First-principles data

Task: estimate the r2SCAN+rVV10 result for Cu$_{2}$CaRb$_{2}$Cl$_{6}$ [No. 12].
Answer: volume 27.0 Å³ per atom

Q: What does r2SCAN+rVV10 give for Rb$_{5}$SI$_{2}$Br [No. 63]?
A: The mean Bader charge (Rb) is 0.80 e, the mean Bader charge (S) is -1.52 e, the mean Bader charge (I) is -0.83 e and the mean Bader charge (Br) is -0.84 e.

Task: estimate the r2SCAN+U result for MoK$_{3}$F$_{7}$ [No. 8].
Answer: field gradient Vzz (Mo) 8.23 ×10²¹ V/m², field gradient's asymmetry (Mo) 0.29, quadrupole coupling size (Mo) 4.38 MHz and highest NQR line (Mo) 1.29 MHz

Task: estimate the DFT-r2SCAN result for AlCu$_{4}$Sr$_{2}$Ge$_{3}$ [No. 115] (remark: metallic, and in good metals electrons carry most of the heat).
Answer: bulk over shear modulus 1.73, longitudinal sound speed 4.78 km/s, transverse sound speed 2.73 km/s, mean sound speed 3.03 km/s, Debye temperature 342 K and minimum lattice thermal conductivity 0.82 W/(m K)